1. Sr2Bi2S5 in P-3m1, (0001) face: r2SCAN+rVV10 surface energy γ 0.14 J m⁻²
2. RbGe3As3 in Pnma: r2SCAN+rVV10 density ρ 4.80 g/cm³, energy above the convex hull of competing phases -10 meV atom⁻¹, atomization energy per atom 3.43 eV/atom